DFT results

| crystal | symmetry | theory | result |
|---|---|---|---|
| ScNi5 | P6/mmm | DFT-r2SCAN | N_3d(E<sub>F</sub>) of Sc in states/(eV·Sc atom) 0.27; N_3d(E<sub>F</sub>) of Ni in states/(eV·Ni atom) 0.68 |
| Pd12GaSb3 | P4/mmm | DFT-r2SCAN | N_4d(E<sub>F</sub>) of Pd in states/(eV·Pd atom) 0.34; N_4s(E<sub>F</sub>) of Ga in states/(eV·Ga atom) 0.040; N_4p(E<sub>F</sub>) of Ga in states/(eV·Ga atom) 0.17; N_5s(E<sub>F</sub>) of Sb in states/(eV·Sb atom) 0.045; N_5p(E<sub>F</sub>) of Sb in states/(eV·Sb atom) 0.67 |
| antiperovskite Tm<sub>3</sub>InN | - | DFT-r2SCAN | N_5d(E<sub>F</sub>) of Tm in states/(eV·Tm atom) 0.58; N_5s(E<sub>F</sub>) of In in states/(eV·In atom) 0.001; N_5p(E<sub>F</sub>) of In in states/(eV·In atom) 0.011; N_2p(E<sub>F</sub>) of N in states/(eV·N atom) 0.030 |
| Sc3Cu | Pnma | DFT-r2SCAN | N_3d(E<sub>F</sub>) of Sc in states/(eV·Sc atom) 0.38; N_3d(E<sub>F</sub>) of Cu in states/(eV·Cu atom) 0.039 |
| Ca5YAu6 | Immm | DFT-r2SCAN | N_3d(E<sub>F</sub>) of Ca in states/(eV·Ca atom) 0.51; N_4d(E<sub>F</sub>) of Y in states/(eV·Y atom) 1.03; N_5d(E<sub>F</sub>) of Au in states/(eV·Au atom) 0.057 |
| Rb<sub>3</sub>Li<sub>2</sub>ZnF<sub>9</sub> | #164 | DFT-r2SCAN | N_3d(E<sub>F</sub>) of Zn in states/(eV·Zn atom) 0.52; N_2p(E<sub>F</sub>) of F in states/(eV·F atom) 0.75 |
| Co<sub>2</sub>Rh<sub>9</sub>Ir | #123 | DFT-r2SCAN | N_3d(E<sub>F</sub>) of Co in states/(eV·Co atom) 0.85; N_4d(E<sub>F</sub>) of Rh in states/(eV·Rh atom) 0.89; N_5d(E<sub>F</sub>) of Ir in states/(eV·Ir atom) 1.07 |
| La2Ni4Sn3Sb | P-4m2 | DFT-r2SCAN | N_5d(E<sub>F</sub>) of La in states/(eV·La atom) 0.71; N_4f(E<sub>F</sub>) of La in states/(eV·La atom) 0.090; N_3d(E<sub>F</sub>) of Ni in states/(eV·Ni atom) 0.58; N_5s(E<sub>F</sub>) of Sn in states/(eV·Sn atom) 0.046; N_5p(E<sub>F</sub>) of Sn in states/(eV·Sn atom) 0.38; N_5s(E<sub>F</sub>) of Sb in states/(eV·Sb atom) 0.054 |
| GdYB8 | Cmmm | DFT-r2SCAN | N_5d(E<sub>F</sub>) of Gd in states/(eV·Gd atom) 0.21; N_4f(E<sub>F</sub>) of Gd in states/(eV·Gd atom) 0.035; N_4d(E<sub>F</sub>) of Y in states/(eV·Y atom) 0.24; N_2p(E<sub>F</sub>) of B in states/(eV·B atom) 0.057 |
| Zr<sub>3</sub>Ir<sub>2</sub>PdAl<sub>3</sub> | #189 | DFT-r2SCAN | N_4d(E<sub>F</sub>) of Zr in states/(eV·Zr atom) 0.50; N_5d(E<sub>F</sub>) of Ir in states/(eV·Ir atom) 0.40; N_4d(E<sub>F</sub>) of Pd in states/(eV·Pd atom) 0.12; N_3p(E<sub>F</sub>) of Al in states/(eV·Al atom) 0.31 |
| RhPd<sub>2</sub>Pt<sub>6</sub> | #12 | DFT-r2SCAN | N_4d(E<sub>F</sub>) of Rh in states/(eV·Rh atom) 1.70; N_4d(E<sub>F</sub>) of Pd in states/(eV·Pd atom) 1.09; N_5d(E<sub>F</sub>) of Pt in states/(eV·Pt atom) 1.25 |
| MgIr<sub>2</sub>Sn | #123 | DFT-r2SCAN | N_5d(E<sub>F</sub>) of Ir in states/(eV·Ir atom) 0.78; N_5s(E<sub>F</sub>) of Sn in states/(eV·Sn atom) 0.036; N_5p(E<sub>F</sub>) of Sn in states/(eV·Sn atom) 0.16 |
| Ca<sub>2</sub>YPtO<sub>6</sub> | #14 | DFT-r2SCAN | N_3d(E<sub>F</sub>) of Ca in states/(eV·Ca atom) 0.059; N_4d(E<sub>F</sub>) of Y in states/(eV·Y atom) 0.037; N_5d(E<sub>F</sub>) of Pt in states/(eV·Pt atom) 1.64; N_2p(E<sub>F</sub>) of O in states/(eV·O atom) 0.41 |
| La<sub>6</sub>RuAu<sub>2</sub>O | #14 | DFT-r2SCAN | N_5d(E<sub>F</sub>) of La in states/(eV·La atom) 0.91; N_4f(E<sub>F</sub>) of La in states/(eV·La atom) 0.096; N_4d(E<sub>F</sub>) of Ru in states/(eV·Ru atom) 0.25; N_5d(E<sub>F</sub>) of Au in states/(eV·Au atom) 0.059; N_2p(E<sub>F</sub>) of O in states/(eV·O atom) 0.050 |
| ordered Ca<sub>2</sub>In<sub>0.5</sub>Al<sub>0.5</sub> | #15 | DFT-r2SCAN | N_3d(E<sub>F</sub>) of Ca in states/(eV·Ca atom) 0.29; N_5s(E<sub>F</sub>) of In in states/(eV·In atom) 0.006; N_5p(E<sub>F</sub>) of In in states/(eV·In atom) 0.25; N_3p(E<sub>F</sub>) of Al in states/(eV·Al atom) 0.85 |
| Cs<sub>2</sub>Co<sub>3</sub>RhF<sub>12</sub> | #12 | r2SCAN+U | N_3d(E<sub>F</sub>) of Co in states/(eV·Co atom) 2.00; N_4d(E<sub>F</sub>) of Rh in states/(eV·Rh atom) 0.66; N_2p(E<sub>F</sub>) of F in states/(eV·F atom) 0.12 |
| Mg<sub>4</sub>Rh<sub>3</sub>Ag | #139 | DFT-r2SCAN | N_4d(E<sub>F</sub>) of Rh in states/(eV·Rh atom) 0.35; N_4d(E<sub>F</sub>) of Ag in states/(eV·Ag atom) 0.019 |
| Ta5Nb2W5 | C2/m | DFT-r2SCAN | N_5d(E<sub>F</sub>) of Ta in states/(eV·Ta atom) 0.80; N_4d(E<sub>F</sub>) of Nb in states/(eV·Nb atom) 0.82; N_5d(E<sub>F</sub>) of W in states/(eV·W atom) 0.53 |
| Ca6Pd2Bi | Immm | DFT-r2SCAN | N_3d(E<sub>F</sub>) of Ca in states/(eV·Ca atom) 0.48; N_4d(E<sub>F</sub>) of Pd in states/(eV·Pd atom) 0.13; N_6s(E<sub>F</sub>) of Bi in states/(eV·Bi atom) 0.013; N_6p(E<sub>F</sub>) of Bi in states/(eV·Bi atom) 0.28 |
| Ta<sub>4</sub>GaC<sub>2</sub>As | #187 | DFT-r2SCAN | N_5d(E<sub>F</sub>) of Ta in states/(eV·Ta atom) 0.43; N_4s(E<sub>F</sub>) of Ga in states/(eV·Ga atom) 0.018; N_4p(E<sub>F</sub>) of Ga in states/(eV·Ga atom) 0.16; N_2p(E<sub>F</sub>) of C in states/(eV·C atom) 0.066; N_4s(E<sub>F</sub>) of As in states/(eV·As atom) 0.021; N_4p(E<sub>F</sub>) of As in states/(eV·As atom) 0.10 |
| ZrNb<sub>2</sub>Sn | #63 | DFT-r2SCAN | N_4d(E<sub>F</sub>) of Zr in states/(eV·Zr atom) 0.84; N_4d(E<sub>F</sub>) of Nb in states/(eV·Nb atom) 0.93; N_5s(E<sub>F</sub>) of Sn in states/(eV·Sn atom) 0.010; N_5p(E<sub>F</sub>) of Sn in states/(eV·Sn atom) 0.14 |
| Sc3Co | Pnma | DFT-r2SCAN | N_3d(E<sub>F</sub>) of Sc in states/(eV·Sc atom) 0.97; N_3d(E<sub>F</sub>) of Co in states/(eV·Co atom) 0.38 |
| Ca<sub>2</sub>Ag<sub>3</sub>Sn | #69 | DFT-r2SCAN | N_3d(E<sub>F</sub>) of Ca in states/(eV·Ca atom) 0.29; N_4d(E<sub>F</sub>) of Ag in states/(eV·Ag atom) 0.035; N_5s(E<sub>F</sub>) of Sn in states/(eV·Sn atom) 0.038; N_5p(E<sub>F</sub>) of Sn in states/(eV·Sn atom) 0.62 |
| RbP | #62 | r2SCAN+rVV10 | N_3p(E<sub>F</sub>) of P in states/(eV·P atom) 0.44 |